First-principles data

## 2H-MoTe<sub>2</sub> (space group P63/mmc) with As replacing 1% of the Te atoms (2.6×10²⁰ cm⁻³), periodically doped bulk layered solid, neutral dopants, cell held at the pristine r2SCAN+rVV10 size and shape, no spin-orbit interaction
r2SCAN on r2SCAN+rVV10 geometries results
remark: not checked against measurements
share of the conduction band edge on As: 0.1 %
spin splitting of the conduction band edge (minority minus majority): 0.001 eV